Simulation summary

Task: estimate the PBEsol+D3 result for Al2SeS [R3m] (on the lattice of Ga2SeS).
Answer: calculated E_gap 0.77 eV

Task: estimate the N12 result for MgCaRb2As2 [P-4m2, No. 115] (using the K2CaMgAs2 cell parameters).
Answer: calculated E_gap 1.25 eV